{"formula": "amorphous InGaZnO4", "case": "O atom (neighbours Ga at 1.93 Å (which has 5 O), Zn at 2.15 Å (4 O), In at 2.23 Å (6 O), In at 2.23 Å (4 O); 2.47 Å from the defect) at an O vacancy (charge +2; the missing O was bonded to 1 In, 1 Ga and 1 Zn; nearest metals Ga at 2.1 Å, Zn at 2.1 Å, In at 2.5 Å, Ga at 3.0 Å and Zn at 3.4 Å), 1 eV broadening, energy scale calibrated to ZnO's measured peak", "xc": "LAK with a full core hole on r2SCAN geometries", "remark": "such values missed their lab check; a learned potential made the glass", "onset of the O K-edge absorption (where the cross-section reaches 0.25 Mb) [eV]": 531.72, "centroid of the O K-edge absorption (over 528 to 548 eV) [eV]": 538.40, "peak energy of the O K-edge absorption (1st of 4 peaks) [eV]": 533.2, "peak energy of the O K-edge absorption (2nd of 4 peaks) [eV]": 535.0, "peak energy of the O K-edge absorption (3rd of 4 peaks) [eV]": 540.2, "peak energy of the O K-edge absorption (4th of 4 peaks) [eV]": 544.7}